First-principles data

Q: What does r2SCAN molecular dynamics give for one impact of a neutral 35 eV Ar atom on rearranged configuration of F- and NH-bearing amorphous Si3N4 (normal-incidence trajectory, lateral offset 1.77 Å from H (0.7 Å above top) and 1.30 Å from N (at top), T = 0 K, depths from the top host atom (positive into the slab)) (remark: one trajectory, not a mean; a learned potential made the glass)?
A: The instantaneous separation r between the projectile and its nearest neighbour at 30.6 fs is 1.66 angstrom, the instantaneous separation r between the projectile and its nearest neighbour at 45 fs is 2.31 angstrom, the instantaneous separation r between the projectile and its nearest neighbour at 78.8 fs is 2.44 angstrom, the instantaneous separation r between the projectile and its nearest neighbour at 118.1 fs is 2.14 angstrom, the instantaneous separation r between the projectile and its nearest neighbour at 170.9 fs is 2.99 angstrom and the instantaneous separation r between the projectile and its nearest neighbour at 205.9 fs is 3.54 angstrom.